At the HSEsol level, silver at the copper position in WPt6Cu in P4/mmm, tetragonal (1/4 substitution) shows a density of states within about 0.4 eV of the Fermi level of 0.460 states/eV per atom.
According to SevenNet-l3i5 (machine-learned potential), Mo3As2P in R32, rhombohedral has a transverse speed of sound in a polycrystal of 2.707 km/s and an elastic Debye temperature of 359.9 K.
At the r2SCAN meta-GGA level, the (10-10) surface of Zr6CN2 in P-31m (9.8 Å film) shows a density of states within about 0.2 eV of the Fermi level of 0.892 states/eV per atom.
At the HSEsol level, a neutral silicon-site vacancy (site 1 of 3) in Nb2WSi3C6 in P3m1, trigonal (48-atom supercell) shows a density of states within about 0.4 eV of the Fermi level of 0.236 states/eV per atom.